Within DFT-r2SCAN, the (131) surface plane of Rh$_{3}$In$_{6}$Te in Fmm2, No. 42 is found to have a surface energy γ of 0.95 J/m².
The (1-11) surface of Cu2Te2Se in P-1 was studied in DFT-r2SCAN, where its surface energy γ equals 0.18 J/m².
Within DFT-r2SCAN, the (221) surface plane of MnFeCo$_{2}$ in P4/mmm, No. 123 is found to have a surface energy γ of 2.71 J/m².
Within r²SCAN+rVV10, the (100) surface plane of LiCaYMg$_{3}$N$_{4}$ in Pc, No. 7 (remark: may be polar) is found to have a surface energy γ of 1.19 J/m².
Within r²SCAN+U, the (211) surface plane of MgMo$_{2}$O$_{4}$ in Fd-3m, No. 227 (remark: may be polar) is found to have a surface energy γ of 1.87 J/m².
Within DFT-r2SCAN, the (102) surface of CoSb2 in P21/c is found to have a surface energy γ of 0.74 J/m².
Within DFT-r2SCAN, the (01-12) surface plane of Ni$_{3}$Ga$_{2}$Al in P-3m1, No. 164 (NSP calculation) is found to have a surface energy γ of 1.40 J/m².
The (001) surface plane of orthorhombic perovskite PbZrO$_{3}$ in Pbam, No. 55 was studied in DFT-r2SCAN, where its surface energy γ equals 0.81 J/m².
Within r²SCAN+rVV10, the (10-3) surface plane of Tl$_{3}$PmCl$_{6}$ in P2$_{1}$/c, No. 14 is found to have a surface energy γ of 0.27 J/m².
Within r²SCAN+rVV10, the (011) surface plane of CsAgHfTe$_{3}$ in P2$_{1}$/m, No. 11 is found to have a surface energy γ of 0.44 J/m².
Within DFT-r2SCAN, the (010) surface plane of Li$_{5}$Mg$_{2}$Cd$_{2}$ZnTe$_{5}$Br$_{5}$ in Pmm2, No. 25 is found to have a surface energy γ of 0.16 J/m².
The (11-3) surface plane of Ta$_{10}$C$_{9}$ in C2/m, No. 12 was studied in DFT-r2SCAN, where its surface energy γ equals 2.97 J/m².
The (110) surface of Au2CuAl in Pmm2 was studied in DFT-PBEsol, where its surface energy γ equals 1.24 J/m².
The (110) surface of Cs2(SH)(SeH) in P42/m was studied in r²SCAN+rVV10, where its surface energy γ equals 0.24 J/m².
The (102) surface plane of V$_{5}$NiRh$_{2}$ in P-4m2, No. 115 was studied in DFT-r2SCAN, where its surface energy γ equals 2.68 J/m².
The (100) surface plane of IrAsTe in P2$_{1}$3, No. 198 was studied in r²SCAN+rVV10, where its surface energy γ equals 1.41 J/m².